Calculated properties

wurtzite AlN [P63mc], Mn on Al's site, charge +2, spin 1, about C3v symmetry, nucleus: N with 1 Mn at 1.81 Å and 3 Al at 1.97 to 1.98 Å, 1.81 Å from the atom with the most spin
functional: DD-PBE0 on HSE06 geometries
isotropic ¹⁴N hfcc: -3.04 MHz
¹⁴N anisotropic hyperfine constant b (A∥ = a + 2b): -2.57 MHz
¹⁴N nuclear quadrupole coupling constant: 2.05 MHz
atomic spin population (Voronoi partitioning): -0.043 electrons

wurtzite gallium nitride [P6₃mc, no. 186], Fe_Ga-Ge_Ga complex, charge 0, spin 2, about C1 symmetry, nucleus: N with 1 Ge at 1.83 Å, 2 Ga at 1.95 Å and 1 Fe at 2.10 Å, 2.1 Å from the atom with the most spin
functional: PBEsol on HSE06 geometries
isotropic ¹⁴N hfcc: 2.82 MHz
¹⁴N anisotropic hyperfine constant b (A∥ = a + 2b): 0.73 MHz
¹⁴N nuclear quadrupole coupling constant: -1.54 MHz
atomic spin population (Voronoi partitioning): 0.076 electrons

h-boron nitride [P6₃/mmc, no. 194], C_B-V_N complex, at the measured lattice, charge +1, spin 1/2, about C2v symmetry, nucleus: N with 1 C at 1.32 Å and 2 B at 1.48 to 1.50 Å, 1.32 Å from the atom with the most spin, mean of 2 alike
functional: PBEsol on HSE06 geometries
isotropic ¹⁴N hfcc: 12.1 MHz
¹⁴N anisotropic hyperfine constant b (A∥ = a + 2b): 2.92 MHz
¹⁴N nuclear quadrupole coupling constant: 1.20 MHz
atomic spin population (Voronoi partitioning): 0.024 electrons